Simulation summary

crystal & space group & case & functional & remark & result \\
\hline
In$_{2}$O$_{3}$ (bulk) & Ia-3 & etch reaction 1/2 In2O3(s) + 3 HCl(g) + 2 PEt3(g) → InCl3(PEt3)2(g) + 1.5 H2O(g) & r²SCAN+rVV10 & - & overall reaction energy per atom removed -2.86 eV \\
third transition state in the aqueous cleavage of the Si-N bond of Si(NHSiH3)(NH2)2-NHSiH3 (a cluster model of silicon nitride) by F⁻ & - & 3 further explicit waters, etchant at 1 mol/L, associative path; at this point: Si-N breaks & B3LYP-D4/C-PCM & - & Si-N distance (bond to the leaving group) 2.519 Å; magnitude of the imaginary frequency 136 cm-1 \\
wurtzite AlN with Mg on 16.7% of the cation sites and Ti on 16.7% of the cation sites & - & (0001) film at -1% biaxial strain, one quasi-random Al32Mg8Ti8N48 cell & r²SCAN+rVV10 & not checked against measurements & static permittivity perpendicular to c (at fixed strain) 9.18; static permittivity along c (at fixed strain) 11.24 \\
HfF4(100) & - & ligand transfer F* + Si(CH3)4 → CH3* + SiF(CH3)3, which hands CH3 to a top Hf atom (originally bonded to 6 F), 1.52 nm² cell & transition-state theory on r²SCAN+rVV10 & this method missed its lab check on barriers & log10 of the rate constant of crossing the barrier in s⁻¹ (from the adsorbed state, 150 °C) -5.0; log10 of the rate constant of crossing the barrier in s⁻¹ (from the adsorbed state, 250 °C) -1.8; log10 of the rate constant of crossing the barrier in s⁻¹ (from the adsorbed state, 350 °C) 0.4 \\
removal of one neutral chlorine atom from gaseous HfFCl⁻ to leave HfF⁻ & - & - & ωB97M-V//ωB97X-D3(BJ) & not checked against measurements & dissociation energy at 0 K 6.14 eV \\
diamond-cubic Ge & Fd-3m & interstitial Au & r2SCAN & the guest may have taken a host atom's site & distance from the Au atom to its nearest neighbour, Ge (charge -1) 2.34 Å \\
two-atom system of uncharged Rh and Sb in free space & - & lowest-energy state found, classical scattering from the repulsive branch, as a function of c.m. collision energy & scalar-relativistic ωB97M-V & not checked against measurements & momentum-transfer cross section (at 100 eV) 5.32 Å²; momentum-transfer cross section (at 300 eV) 3.47 Å²; momentum-transfer cross section (at 1000 eV) 1.94 Å²; momentum-transfer cross section (at 3000 eV) 1.06 Å² \\
dimer-reconstructed Si(100)-(2×1) surface with each dimer atom capped by one H & - & etch step (*Si)2(*SiH)SiH + HCl(g) → (*Si)2SiHCl + *SiH2 (HCl breaking the Si-Si dimer bond), 1.18 nm² surface cell & HSE06-D3(BJ)//r²SCAN+rVV10 & r2SCAN+rVV10 missed its lab check on barriers & activation barrier (from the adsorbed state) 1.42 eV; transition-state energy (relative to the separated reactants) 1.26 eV; reverse barrier 2.19 eV; overall barrier (largest rise from any state to a later one) 1.42 eV \\
thermal (plasma-free) ALD of Ir on Ir(111), IrF$_{6}$ + (CH$_{3}$)$_{3}$CNH$_{2}$ chemistry & - & doses: 10 Pa for 2 s then 100 Pa for 10 s, with 5 s purges & a mean-field microkinetic model on rev-vdW-DF2 (worse than guessing on published processes) & this model missed its lab check; no growth of Ir, with solid IrF3 favoured; that may be false, as this functional puts deposition too far uphill & net Ir growth per cycle (400 °C) 0.00 atoms/nm² \\
the gas-phase dissociative ionization e⁻ + IrO2H → Ir(O)H⁺ + O + 2 e⁻ & - & - & CCSD(T)//ωB97X-D3(BJ) & not checked against measurements; a large triples correction & thermochemical threshold energy at 0 K 15.50 eV \\
amorphous Si3N4 with 4.3 NH2 and 4.3 NH per nm², carrying the product of N-H* + Ru(EtCp)2 → N-Ru(EtCp)* + EtCpH & - & reaction Ru(EtCp)* + H2 → RuH(EtCp)* + H* (with that H on an atom that held the fragment), 1.16 nm² supercell & rev-vdW-DF2//r²SCAN+rVV10 & not checked against measurements; its edge-sharing tetrahedra may be unusually reactive; one patch of a glass that a learned potential made; the precursor's own reaction is doubtful; the reference surface relaxed to a lower form; the slab has a lower form & transition-state energy (relative to the separated reactants) 0.34 eV; reaction energy (from the separated reactants to the adsorbed products) -0.38 eV \\
two-atom system of uncharged S and Pb in free space & - & spin treatment: unrestricted, state: lowest found & scalar-relativistic PBE0 & unlike r2SCAN's & net number of unpaired spins (0.45 Å apart) 2 \\
coherent epitaxial V layer on clean ZrN(100) & - & - & RPBE & the same calculation in r2SCAN+rVV10 missed its lab check on wetting & energy per atom to add monolayer 1 from the unstrained bulk metal (negative if it wets) 1.26 eV; energy per atom to add monolayer 2 from the unstrained bulk metal -0.59 eV; energy per atom to add monolayer 3 from the unstrained bulk metal 0.03 eV; change in surface energy from the first monolayer, against the bulk metal 1.93 J/m²; binding energy per atom of the first monolayer against free atoms (positive if bound) 3.57 eV \\
amorphous Ta$_{2}$O$_{5}$ with 4.7 OH per 100 Å² of surface & - & bis(2,4-dimethylpentadienyl)ruthenium adsorbed, surface cell area 1.27 nm², p = 10 Pa & transition-state theory on HSE06-D3(BJ)//r²SCAN+rVV10 & not checked against measurements; one patch of a glass that a learned potential made; the slab has a lower form & log10 of the equilibrium fractional coverage by the intact molecule, ignoring reactions (250 °C) -0.4 \\
a-SiO$_{2}$ functionalized with OH at 4.1 groups/nm² & - & C atom (in C3H10N, which has no bond to the surface; bonded to 3 H and C) of reacted HNEtMe (turned into C3H10N (with H from the slab, with no bond to the surface)), adsorption density 0.69 nm⁻² & r²SCAN on r²SCAN+rVV10 geometries & one small patch, and a learned potential made the glass; the surface is metastable, as it has a lower form; other products may be lower & Bader charge of C (ground state) -0.02 e; Bader charge of C (with the core hole, counting its charge) -1.11 e; adsorbate's gain of Bader electrons with the core hole (which overstates the charge transfer) 0.06 \\
gas-phase dissociative ionization e⁻ + GeCl3(NHMe) → GeCl3 + NHMe⁺ (rearranged) + 2 e⁻ & - & - & B2GP-PLYP-D3(BJ)//ωB97X-D3(BJ) & not checked against measurements & thermochemical threshold energy at 0 K 9.31 eV \\
gas-phase reaction SiMe2Cl2 + HF → SiMeFCl2 + CH4 & - & - & ωB97M(2)//PBE0-D3(BJ) & - & reaction enthalpy at 298 K -134.1 kJ/mol \\
Hf$_{2}$Ni$_{2}$Sn intermetallic & #127 & - & TASK & not checked against measurements; the lattice has imaginary phonons at 295 K in one or more functionals & Fermi surface area summed over both spins 17.8 Å⁻²; mean Fermi velocity 5.89 ×10⁵ m/s; density of states at the Fermi level 0.328 states/(eV atom) \\
ZnTe (zinc telluride) & #216 & interstitial Cr (Cr$_{\mathrm{i}}$) & DD-RSH-CAM & a lower state may be missing; the guest may have taken a host atom's site; spin-orbit coupling matters here, and is left out; less sure for a partly filled d or f shell; this method missed its lab check & transition level above valence band (+1/0) 2.30 eV; transition level below conduction band (+1/0) 0.51 eV \\
Si$_{3}$N$_{4}$/Al$_{0.25}$Ga$_{0.75}$N structure with polar interfaces & - & N atom (bonded to 1 H at 1.02 Å and 3 Si at 1.79 to 1.91 Å; 3.4 Å from the defect's centre; 3.2 Å into the amorphous Si3N4 from the interface at the metal face (0001) of Al0.25Ga0.75N) at an N vacancy (charge 0; spin moment 1 μB; 3.4 Å into the amorphous Si3N4 from the interface at the metal face (0001) of Al0.25Ga0.75N) in a stack & r²SCAN ΔSCF on HSE06 geometries & atoms' shifts narrowly missed their lab check; one small model of the interface; the mean of any spin-split line; includes this model's interface dipole & core-level N 1s binding-energy shift (relative to the mean line inside the Al0.25Ga0.75N without the defect) 2.49 eV \\
Mg(SiH$_{3}$)⁺ + SiH$_{3}$ dissociation channel of isolated Mg(SiH$_{3}$)$_{2}$⁺ & - & - & ωB97M-V//ωB97X-D3(BJ) & not checked against measurements & dissociation energy at 0 K 0.96 eV \\
Sr-site-substituted SrTiO$_{3}$ in the perovskite structure (1 Ba per 4 f.u.) & - & (110) film clamped to the lattice of SrRuO3, space group Pm, pseudocubic axes a ≤ b & r²SCAN+rVV10 & not checked against measurements; functionals give different space groups; for one orientation of the dopants; the cell is polar, so this may be a frozen ferroelectric's response; omits the quantum motion that keeps real SrTiO3 non-polar; includes local shifts around the defects & ionic polarization from formal charges 13.4 μC/cm² \\
gas-phase reaction Si(CH2tBu)Cl3 → SiCl3 + CH2tBu & - & - & CCSD(T)//PBE0-D3(BJ) & - & bond dissociation enthalpy at 298 K 378.3 kJ/mol \\
bare amorphous InGaZnO4 & - & surface O atom (bonded to 2 Zn, and to C of the adsorbate; 0.8 Å below the adsorbate-free surface's top heavy atom) beside intact adsorbed hexafluorobutadiene, coverage 0.86 per nm² & PBEsol ΔSCF on r²SCAN+rVV10 geometries & its lab check passed, but had no case like this; one small patch, and a learned potential made the glass; a bond of the surface opens & core-level O 1s binding energy (from the vacuum level of the adsorbate-free surface, calibrated to one measured line) 538.45 eV; core-level O 1s binding-energy shift (relative to the substrate's own line) 2.36 eV \\
B at the coincidence interface of Ru(0001) with Ti-terminated TiN(111) & - & one solute atom per 1.01 nm², matched at 16:13 surface cells, rotated by 13.9°, TiN strained by 0.3% and 0.3% & RPBE & not checked against measurements; an idealized interface, with no sites tried inside the TiN & segregation energy from an interstitial site in bulk Ru (negative if bound) (most stable site) -1.01 eV \\
CoAl (cobalt monoaluminide) & #221 & suspended (100)-oriented film, 0.42 nm in thickness,, 3 atomic layers, symmetric Al termination & RPBE on rescaled PBEsol geometries & - & largest atomic magnetic moment 0.64 μB; lowest atomic magnetic moment (negative if opposed to the largest) 0.02 μB; net sum of the atomic magnetic moments (per 3-atom cell) 0.68 μB \\
Ge–Cl bond cleavage in Ge(OH)$_{3}$-Cl by HF$_{2}$⁻ in aqueous solution & - & 3 additional explicit H₂O, etchant at 1 mol L⁻¹, associative reaction path & ωB97M-V/C-PCM//B3LYP-D4 & this method missed its lab check; the change with temperature is unreliable & log10 of the Eyring rate per bond in s⁻¹ (80 °C, 1 mol/L of etchant) 9.8 \\
NiAl (nickel monoaluminide) & #221 & interstitial H (H$_{\mathrm{i}}$) & r2SCAN & - & relaxation volume (216-site supercell) 3.4 Å³; distance from the defect atom to the nearest Ni atom 1.57 Å; Bader charge of the H defect atom -0.65 e \\
the gas-phase dissociative ionization e⁻ + SnCl2I → SnCl2 + I⁺ + 2 e⁻ & - & - & ωB97M-V//ωB97X-D3(BJ) & not checked against measurements & thermochemical threshold energy at 0 K 11.01 eV \\
reaction Ti(N(CH3)2)(NH)* → Ti(HN(CH3)2)N* on N/Ti-terminated TiN(100) & - & - & r²SCAN+rVV10//rev-vdW-DF2 & this method puts whole depositions too far uphill & reaction energy (each species adsorbed separately) 1.35 eV \\
tungstenite (tungsten disulphide) & #194 & substitutional Ga impurity at the W site (Ga$_{\mathrm{W}}$) & HSE06 & a lower state may be missing; not checked against measurements & transition level above valence band (0/-1) 0.45 eV; transition level below conduction band (0/-1) 1.14 eV; transition level above valence band (-1/-2) 0.95 eV; transition level below conduction band (-1/-2) 0.64 eV \\
hydroxylated α-Al$_{2}$O$_{3}$ (0001) facet with bridge-bonded OH at a surface concentration of 15.3/nm² & - & Cl atom (bonded to Si; one of 4 alike) of intact adsorbed Si2Cl6, adsorption density 0.73 nm⁻² & r²SCAN+rVV10 & partly dissociated, with a bond stretched by over 18%; a bond of the surface opens & bond length Cl-Si 2.06 Å; height above the adsorbate-free surface's top heavy atom 3.2 Å \\